Computed values

Formula; Symmetry; Case; Method; Remark; Result
zircon-type HfSiO₄; -; Al_Si–N_O, charge +3, C1 symmetry, local vibrational mode: the only one, mainly a stretch of O-N; r2SCAN; -; "KE(defect N)/KE(mode) 0.54; normalized kinetic energy distribution (KED) weight in the mode for a neighboring O atom 1.17 Å away from the defect's N 0.46; angle of the mode eigenvector to the crystallographic c axis at the defect's nitrogen atom 35 deg"
tetragonal NbAs; I4₁md; freestanding 0.69-nm-thick (100)-oriented thin film, 4 layers of atoms, upper face decorated with ordered nitrogen adatoms (2.4 nm⁻²), J ∥ [010], T = 300 K; PBEsol + non-self-consistent spin-orbit coupling on rescaled r2SCAN geometries; "not checked against measurements; functionals differ widely on its moments; run without spin, though it may be magnetic"; "Sharvin conductance per unit width 2.75 G₀/nm; ballistic conductance per unit cross-sectional area 0.310 ×10¹⁵ S/m²; ballistic G/A as a fraction of the bulk value 6.68; σ/σ_bulk (same constant τ) 2.29; ballistic conductance ratio G/G_clean (same crystallographic direction) 0.672"
surface reaction Mo((CH₃)₃CN)2(N(CH₃)₂)2* -> Mo((CH₃)₃CN)(N(CH₃)₂)2* + (CH₃)₃CN* on CH₃/Mo(110) at 5.7 CH₃ per nm²; -; cell cross-section 1.75 nm^2; optB88-vdW//rev-vdW-DF2; "the same calculation in rev-vdW-DF2 missed its lab check on clean surfaces' barriers; getting through the layer probably has a higher barrier"; "ETS − EIS, with the adsorbed reactant as initial state 0.78 eV; transition-state level on the energy profile, with the gas-phase reactant as zero -0.35 eV"
elementary step C₂H₂* → CHC* + H* at the Co/Si-terminated (110) surface of CoSi₂; -; -; harmonic transition-state theory on optB88-vdW//rev-vdW-DF2; the same calculation in rev-vdW-DF2 missed its lab check on barriers; "log10 kf(200 °C) in s⁻¹ -5.2; log10 kf(300 °C) in s⁻¹ -1.9; log10 kf(400 °C) in s⁻¹ 0.4; log10 of the reverse rate coefficient in s⁻¹ per surface site at 300 °C, for unit coverages of the reacting species 5.6; log10 of the reactive uptake coefficient per gas-surface collision at T = 300 °C 0.0"
amorphous indium gallium zinc oxide with an atomic ratio of In:Ga:Zn = 1:2:1; -; "In atom (bonded to 5 O; 3.28 Å from the defect) at an O vacancy (charge 0; the missing O was bonded to 2 In, 1 Ga and 1 Zn; nearest metals Zn at 1.7 Å, In at 2.1 Å, In at 2.1 Å, Ga at 2.5 Å and In at 3.3 Å)"; r2SCAN; "such values missed their lab check, which had only other elements; a learned potential made the glass"; "¹¹⁵In nuclear quadrupole coupling constant (C_Q) -110 MHz; electric-field-gradient (EFG) asymmetry η 0.48"
amorphous phase of La₂Si₂O₇; -; one triplet O2 molecule, closest guest–host pair O···O at 2.51 Å, in one cell's bottleneck centred 1.36 Å from the nearest atom of the glass without the guest; transition-state theory on r2SCAN+rVV10; "not checked against measurements; a learned potential made the glass; bonds of the glass change; the search can miss sites where the gas takes an electron or reacts; a lower path may be missing; uncertain by an order of magnitude or more; a real film may be far more permeable"; "log10 of that cell's dilute-gas permeability in mol/(m s Pa) at 25 °C -54.2; log10 of that cell's dilute-gas permeability in mol/(m s Pa) at 200 °C -39.9; log10 of that cell's dilute-gas permeability in mol/(m s Pa) at 400 °C -32.6; log10 of that cell's dilute-gas permeability in mol/(m s Pa) at 900 °C -25.2"
4H-SiC; -; S_C–Nᵢ, h configuration on the C sublattice, M(q = 0) = 1 μ_B, M(q = -1) = 0 μ_B, with the q = -1 state metastable; HSE06 + one-dimensional multiphonon theory; "one charge is never the lowest (negative U); one charge would lose its carrier to a band; such values missed their lab check badly, and real capture can be far faster"; "direct MPE electron capture cross section at room temperature (initial charge 0) 3.4e-15 cm²; direct MPE electron capture cross section at 150 K (initial charge 0) 2.5e-15 cm²; direct MPE electron capture cross section at 450 K (initial charge 0) 4.4e-15 cm²; direct multiphonon rate coefficient for electron capture at room temperature into the defect with initial charge q = 0 6.7e-08 cm³/s; Ea of the electron capture cross section around 300 K, defect initially in charge state 0 0.02 eV"
indium gallium oxide (amorphous, 2 In per 1 Ga); -; "In atom (bonded to 6 O; 2.54 Å from the defect) at interstitial H (charge -1; as a hydroxyl; nearest metals In at 2.4 Å, In at 2.5 Å, In at 2.5 Å, In at 2.9 Å and Ga at 3.2 Å)"; HSE06 on r2SCAN geometries; "such values missed their lab check, which had only other elements; a learned potential made the glass; it may ionize in a larger cell; metals trap two of the electrons, and in HSE06 such forms are almost never as stable as charge +1; includes a lasting rearrangement of the glass"; ¹¹⁵In nuclear quadrupole coupling constant (C_Q) -207 MHz